DFT results

Formula  Method  Remark  d$_{min}$(adatom–Cl) at the lowest-energy adsorption site [Å]  Height above the topmost atom of the clean surface at the most stable adsorption site [Å]  abs(m$_{s}$) of the adatom from Hirshfeld partitioning, lowest-energy adsorption site [μ_B]
single Ga adatom on Cl-terminated Si(111) (one Cl per surface Si atom)  r²SCAN+rVV10  may depend on the cell and k-mesh  2.68  1.44  0.00